Computed values

Crystal  Symmetry  System  Method  Mean density of states in a window of roughly ±0.4 eV centred on E$_{F}$ [states/eV per atom]
WTaS$_{2}$Se$_{2}$  P$\bar{6}$m2  neutral Li$_{\mathrm{i}}$ center, 24 atoms per supercell  PBE+D3(BJ)  0.327